Simulation summary

## Sc4Rh7Sn6 (Im-3m)
DFT (r2SCAN) results
imaginary part of the interband dielectric function at 3 eV: 15
imaginary part of the interband dielectric function at 5 eV: 6.7

## MgZrAs (P4/nmm, No. 129)
DFT (r2SCAN) results
imaginary part of the interband dielectric function at 3 eV: 17
imaginary part of the interband dielectric function at 5 eV: 11

## La4P2Cl3 (P-3m1)
r²SCAN+rVV10 results
imaginary part of the interband dielectric function at 3 eV: 3.8
imaginary part of the interband dielectric function at 5 eV: 3.8

## Hf7B6C3 (Cmmm)
DFT (r2SCAN) results
imaginary part of the interband dielectric function at 0.5 eV: 24
imaginary part of the interband dielectric function at 0.75 eV: 21
imaginary part of the interband dielectric function at 1 eV: 22
imaginary part of the interband dielectric function at 1.25 eV: 22
imaginary part of the interband dielectric function at 1.5 eV: 22
imaginary part of the interband dielectric function at 2 eV: 20

## Nd5Co21B4 (P6/mmm, No. 191)
DFT (r2SCAN) results
imaginary part of the interband dielectric function at 3 eV: 15
imaginary part of the interband dielectric function at 5 eV: 7.0

## TiPdPtGa (F-43m, No. 216)
DFT (r2SCAN) results
imaginary part of the interband dielectric function at 0.5 eV: 39
imaginary part of the interband dielectric function at 0.75 eV: 54
imaginary part of the interband dielectric function at 1 eV: 33
imaginary part of the interband dielectric function at 1.25 eV: 21
imaginary part of the interband dielectric function at 1.5 eV: 20
imaginary part of the interband dielectric function at 2 eV: 18

## Pt3Cu3Zn2 (Pmmm, No. 47)
DFT (r2SCAN) results
imaginary part of the interband dielectric function at 3 eV: 11
imaginary part of the interband dielectric function at 5 eV: 6.2

## Zr4TiBi (C2/c, No. 15)
DFT (r2SCAN) results
imaginary part of the interband dielectric function at 0.5 eV: 77
imaginary part of the interband dielectric function at 0.75 eV: 57
imaginary part of the interband dielectric function at 1 eV: 42
imaginary part of the interband dielectric function at 1.25 eV: 34
imaginary part of the interband dielectric function at 1.5 eV: 29
imaginary part of the interband dielectric function at 2 eV: 23

## LiO2 (Immm)
DFT (r2SCAN) results
imaginary part of the interband dielectric function at 0.5 eV: 1.4
imaginary part of the interband dielectric function at 0.75 eV: 0.46
imaginary part of the interband dielectric function at 1 eV: 6.5
imaginary part of the interband dielectric function at 1.25 eV: 9.8
imaginary part of the interband dielectric function at 1.5 eV: 4.3
imaginary part of the interband dielectric function at 2 eV: 1.9

## MoPd6Sn (P4/mmm, No. 123)
DFT (r2SCAN) results
imaginary part of the interband dielectric function at 3 eV: 17
imaginary part of the interband dielectric function at 5 eV: 6.2

## La6RuZn5 (Immm, No. 71)
DFT (r2SCAN) results
imaginary part of the interband dielectric function at 3 eV: 11
imaginary part of the interband dielectric function at 5 eV: 7.0

## Sr2Rh3AgSb4 (P-4m2)
DFT (r2SCAN) results
imaginary part of the interband dielectric function at 3 eV: 5.5
imaginary part of the interband dielectric function at 5 eV: 7.0